Simulation summary

PBE+D3 gives MgZnTe$_{2}$ [P3m1] (-2.4% biaxial strain in the (0001) plane) a directional harmonic mean hole mass ⟨1/m$_{h}$*⟩⁻¹ of 0.313 mₑ, an elastic strain energy of 9.402 meV atom⁻¹ and a half-trace of the in-plane stress tensor (compression negative) of -2.051 GPa.

DFT-LDA predicts that K$_{2}$TaNbO$_{6}$ [Fm-3m] (remark: doubtful) has a directional harmonic mean hole mass ⟨1/m$_{h}$*⟩⁻¹ of 1.435 mₑ.